Computed values

When a 2-atom zinc nucleus on the clean monoclinic HfO2(-111) surface (non-reacted adsorption configuration) is calculated with HSE06+D3(BJ)//r2SCAN+rVV10 (remark: the same calculation in r2SCAN+rVV10 missed its lab check; the program warned about an electronic state), the energy of the heaped or upright form less the flat-lying form is 0.12 eV.
When an O atom (neighbours In at 2.05 Å (which has 4 O), In at 2.14 Å (4 O), In at 2.24 Å (6 O), In at 2.51 Å (6 O); 1.92 Å from the defect) at an O vacancy holding one H (charge -1; as H on metal; the missing O was bonded to 3 In; nearest metals In at 1.8 Å, In at 1.9 Å, In at 2.2 Å, In at 3.5 Å and In at 3.5 Å) in amorphous In2O3 is calculated with HSE06 ΔSCF on r2SCAN geometries (remark: not checked against measurements; a learned potential made the glass; it may ionize in a larger cell; metals trap two of the electrons, and in HSE06 such forms are almost never as stable as charge +1; without the cell's charged background, about 0.2 eV higher per unit of positive charge), the XPS chemical shift ΔEb of the O 1s level relative to its mean in the defect-free film is -0.34 eV.
We ran r2SCAN+rVV10 on a C atom (bonded to H, 2 C and Ru, and to Ru of the surface) of intact adsorbed Ru(EtCp)2 on (0001) face of ruthenium with 25% of its hcp hollows filled by oxygen in a 2×2 superstructure (surface coverage 0.99 nm⁻²) and found that its d(C–H) is 1.14 angstrom, its C-C bond distance is 1.45 angstrom, its d(C–Ru) is 2.17 angstrom, its interatomic distance of the C-Ru bond (adsorbate to substrate) is 2.34 angstrom and its height relative to the topmost heavy atom of the surface before adsorption is 1.1 angstrom.
When ring-opening reaction of cyclo[C(CCH)CCCHCH]* to adsorbed CHCC(C)CHCHC over Ir(211) is calculated with harmonic transition-state theory on RPBE//rev-vdW-DF2, the log10 of the rate constant of the forward reaction in s⁻¹ at 200 °C is 3.4, the log10 of the rate constant of the forward reaction in s⁻¹ at 300 °C is 5.1, the log10 of the rate constant of the forward reaction in s⁻¹ at 400 °C is 6.3 and the log10(k_−1/s⁻¹), reverse step, T = 300 °C is 1.6.
When the complex formed by a Ga vacancy and an O vacancy in ZnGaInO4 (space group P2/m) (ordered-cation cell, O site, neighbours 2 Ga + 2 Zn, d_avg = 1.99 Å, M = 1 μB (q = +2), M = 2 μB (q = +1), metastable at q = +2) is calculated with DFT-HSE06 (remark: may be a broken-symmetry spin state; one charge is never the lowest (negative U); from an extrapolated curve; such barriers missed their lab check, and real ones can be far lower), the Marcus electron-capture barrier, q = +2 is 0.78 eV and the Marcus barrier for hole capture in charge state +1 is 0.11 eV.
When CH3N(CH)CH2 adsorbed on the Ni(111) surface is calculated with optB88-vdW//rev-vdW-DF2 (remark: the same calculation in rev-vdW-DF2 missed its lab check), the E_form (ref. CH4(g), NH3(g), H2(g)) is 2.98 eV.
When the complex formed by a Ge-for-Si substitution and a S-for-O substitution in α-quartz SiO2 (charge 0, atom: Ge with 3 O at 1.74 to 1.75 Å and 1 S at 2.14 Å, part of the defect) is calculated with HSE06 ΔSCF on r2SCAN geometries (remark: such values missed their lab check), the Ge 2p core-level shift with respect to Ge_Si in the 0 charge state is -0.41 eV.
We ran r2SCAN+rVV10 on the reaction C2H2(g) → C2H2* (addition to dangling bonds; one C atom bonds to each site) at two neighbouring top atoms (bare C and bare C) on otherwise H-terminated diamond (111) surface (surface cell area 0.88 nm²) (remark: its electronic state is in doubt) and found that its change in activation energy on including ZPE, with the adsorbed state as the initial state is -0.02 eV.
We ran HSE06+rVV10 on r2SCAN+rVV10 geometries on one magnesium atom on a suspended hexagonal BN single layer with a four-atom nanopore centred on a missing B site, its three neighbours also missing (remark: the same calculation in r2SCAN+rVV10 missed its lab check) and found that its binding energy at the most stable site, relative to the free atom (positive = bound) is 0.23 eV, its energy at the top of the pass-through barrier, relative to the atom far from the sheet is 0.53 eV, its energy of the lowest-energy site referenced to the adatom on the pristine sheet is -0.07 eV and its energy relative to an adatom on the pristine sheet at the transition state for passing through is 0.69 eV.
We ran r2SCAN-D4//ωB97X-D3(BJ) on the gas-phase dissociative ionization e⁻ + Sb2 → Sb⁺ + Sb + 2 e⁻ (parent molecule: diantimony) (remark: not checked against measurements; an atom's spin-orbit lowering may be too small) and found that its 0 K thermochemical threshold energy is 11.60 eV.
When interstitial Cl in amorphous In-Zn oxide (In:Zn = 2:1) (at a site where it rests at charge -1 as a chloride ion, with Cl bonded to Zn at 2.41 Å, Zn at 2.56 Å, In at 2.70 Å, In at 2.72 Å, In at 2.97 Å, Fermi level at the conduction band minimum, against ½Cl2) is calculated with DFT-r2SCAN (remark: a learned potential made the glass; not checked against measurements; one site in one model), the formation energy in charge state -1 is -0.29 eV.
We ran a collision-limit estimate on ωB97M-V//PBE0-D3(BJ) on the gas-phase reaction SbMe2(NiPr2) → SbMe2 + NiPr2 (remark: not checked against measurements) and found that its upper limit of log10 k∞ (k∞ in s⁻¹) at 200 °C is -3.8, its upper limit of log10 k∞ (k∞ in s⁻¹) at 300 °C is 0.3 and its upper limit of log10 k∞ (k∞ in s⁻¹) at 400 °C is 3.2.
We ran harmonic transition-state theory on r2SCAN+rVV10//rev-vdW-DF2 on MoCl5* → MoCl4* + Cl* on Mo(110) precovered with 14.3 Zn/nm² (1.12 nm² surface supercell) (remark: the same calculation in rev-vdW-DF2 missed its lab check on clean surfaces' barriers; may be too fast, as any rise to the separated fragments isn't counted) and found that its log10 of the rate constant of the forward reaction in s⁻¹ at 200 °C is 9.9, its log10 of the rate constant of the forward reaction in s⁻¹ at 300 °C is 10.4, its log10 of the rate constant of the forward reaction in s⁻¹ at 400 °C is 10.7 and its base-10 logarithm of the reactive sticking coefficient at 300 °C is 0.0.
We ran DFT-PBEsol on polar orthorhombic (Pca21) ZrO2 with Y on 6.25% of the cation sites, Ce on 3.12% of the cation sites and compensating vacancies on 1.56% of the O sites (stress-free, one quasi-random Zr29Y2CeO63 cell, lowest unconstrained path found for polarization reversal in 32 formula units) (remark: not checked against measurements) and found that its ferroelectric switching barrier is 26.7 meV per formula unit.
When h-BN-like GaN with 33.3% Lu substitution on the cation sublattice, layers constrained to be planar (fully relaxed, single Ga32Lu16N48 SQS) is calculated with r2SCAN+rVV10, the Bader charge of Ga (average) is 1.65 e, the Bader charge of Lu (average) is 1.95 e and the Bader charge of N (average) is -1.75 e.
We ran rev-vdW-DF2 on IrCp adsorbed on Al/Ir-terminated IrAl(110) (remark: this method missed its lab check) and found that its formation energy, ΔE_form, using solid Ir, CH4 gas and H2 gas as references is 5.41 eV.
We ran r2SCAN on HSE06 geometries on Fe on Hf's site in HfZrO4 (space group Pc) (polar orthorhombic phase, Hf and Zr in alternate (001) planes, charge +2, spin 2, about C1 symmetry, nucleus: O with 1 Fe at 1.85 Å, 2 Zr at 2.19 to 2.65 Å and 1 Hf at 2.35 Å, 1.85 Å from the atom with the most spin) (remark: a lower, rearranged state exists; the ground state is unsure; in a test radical the isotropic part was over 25% off the all-electron value) and found that its ¹⁷O A_iso is -4.19 MHz and its anisotropic ¹⁷O hyperfine coupling constant b (A∥ = a + 2b) is 4.25 MHz.
We ran r2SCAN+rVV10 on the etch step (*Ge)3GeCl + Cl(g) → (*Ge)2GeCl2 + *Ge• (Cl• breaking the Ge-Ge back bond) on Ge(111) with one Cl on each top Ge atom (surface unit cell of 1.25 nm²) (remark: its electronic state is in doubt; the saddle may be that of another motion; without the halogen atom's spin-orbit coupling) and found that its ΔZPE‡ (separated reactants → TS) is -0.02 eV.
When an O atom (bonded to 3 In at 2.06 to 2.15 Å) in amorphous In-Ga-Zn oxide (In:Ga:Zn = 10:1:1) (defect-free, quenched sample 1) is calculated with HSE06 on r2SCAN geometries (remark: such values missed their lab check; a learned potential made the glass), the ¹⁷O C_Q is 2.85 MHz.
When Ga-doped wurtzite Al0.67Sc0.33N with Ga on 8.33% of cation sites ((0001) thin film under +3% biaxial strain, one quasirandom Al28Sc16Ga4N48 supercell) is calculated with r2SCAN+rVV10, the Al effective coordination number is 4.0, the mean Al bond length is 1.927 angstrom, the Sc effective coordination number is 4.2, the mean Sc bond length is 2.110 angstrom, the Ga effective coordination number is 3.9 and the mean Ga bond length is 1.979 angstrom.
When a surface Al atom (bonded to 3 O, and to N of the adsorbate; 0.2 Å above the adsorbate-free surface's top heavy atom) beside intact adsorbed N2 on clean α-Al2O3(0001) (surface coverage 0.73 nm⁻²) is calculated with HSE06 ΔSCF on r2SCAN+rVV10 geometries, the ΔEB(Al 2p3/2) relative to the substrate line is 0.37 eV.
When initially pristine wurtzite ZnO(10-10) with HCl adsorbed at 6.0 nm⁻² (surface unit cell of 1.34 nm²) is calculated with RPBE//r2SCAN+rVV10, the E_vac(modified) − E_vac(unmodified), each relative to the potential deep in the slab is 1.44 eV.
When scission of CNH2* into CNH* and H* on the (100) face of the δ phase of Ni2Si terminated by Ni (axes b < a < c) is calculated with rev-vdW-DF2 (remark: this method missed its lab check), the reaction barrier measured from the adsorbed reactant is 1.09 eV.
When Ti on Ga's site in zinc-blende GaAs (space group F-43m) (net spin 0 μB at charge +1 and 1 μB at charge 0) is calculated with HISS (remark: such values missed their lab check), the relaxation energy in charge state +1, from the equilibrium geometry of charge state 0 is 0.16 eV, the Huang–Rhys factor S for relaxation in charge state +1 from the geometry of charge state 0 is 7.0, the effective phonon energy ħΩ in charge state +1, along the +1/0 configuration coordinate is 22 meV, the relaxation energy in charge state 0, from the equilibrium geometry of charge state +1 is 0.16 eV, the Huang–Rhys factor S for relaxation in charge state 0 from the geometry of charge state +1 is 7.1 and the effective phonon energy ħΩ in charge state 0, along the +1/0 configuration coordinate is 22 meV.